Calculated properties

crystal, symmetry, case, theory, work function [eV]
La-Pd-Pt compound LaPd3Pt2, P6/mmm, (10-10)-oriented surface, r2SCAN meta-GGA, 3.01
Ho-Tl compound HoTl, Pm-3m, (111)-oriented surface, r2SCAN meta-GGA, 3.68
strontium manganese iron nitride Sr8Mn2FeN8, C2/m, (010)-oriented surface, r2SCAN meta-GGA, 2.65
TiW3, Fm-3m, (221) surface, r2SCAN meta-GGA, 4.18